With r2SCAN-L, we obtain for La$_{2}$SbTe$_{3}$ (#129) (remark: doubtful: it includes the strain energy of another functional's geometry) a formation energy of -1.49 eV atom⁻¹.

With BEEF-vdW, we obtain for Cu$_{2}$ZrTe$_{3}$ (#12) a DOS within ~0.4 eV of E$_{F}$ of 0.126 states/eV per atom.

Calculations on NaYP₂S₆ (P1̄) with HSE06 hybrid DFT yield a calculated maximum bandgap in the neighbourhood of the Fermi energy of 3.595 eV and a calculated gap between the highest occupied and lowest unoccupied levels of 3.595 eV.

With r2SCAN meta-GGA, we obtain for Fe substituting for Ni in PtNiCu3 (C2) (1 in 7) a ΔE$_{sub}$ of -0.04 eV.

With DFT-LDA, we obtain for a (110)-oriented surface of LaScAl$_{2}$ (#123) (7.5 Å thick layer) (remark: doubtful: it includes the strain energy of another functional's geometry) a γ$_{surf}$ of 1.26 J m-2.

With r2SCAN meta-GGA, we obtain for the (11-20) surface of HfPdNiAl (P-6m2) (6.2 Å film) a mean NN distance of 2.506 Å, a film thickness (nucleus to nucleus) of 4.277 Å and a smallest interatomic separation of 2.424 Å.

Calculations on MoPt$_{2}$Se$_{4}$STe (#1) with r2SCAN+rVV10 yield an average distance from S to its 3 nearest neighbors of 2.388 Å.

Calculations on RhNi$_{4}$Al$_{5}$ (#123) with MACE-MPA-0 (machine-learned potential) yield an elastic modulus C$_{44}$ of 112.6 GPa, a ν$_{H}$ of 0.307, a v$_{L}$ (polycrystal) of 6.643 km/s, a transverse elastic wave velocity in the polycrystal of 3.505 km/s and an elastic Debye temperature θ$_{D}$ of 505.0 K.